DFT results

free film of α-PbO2-type (Pbcn) TiO2, bare, from bulk and surface energies alone
functional: r2SCAN+rVV10
remark: this method missed its lab check; probably wrong, as the bulk phases come out in the wrong order
thickness above which it is more stable than the rutile (P42/mnm) phase (at that phase's density): 7.6 nm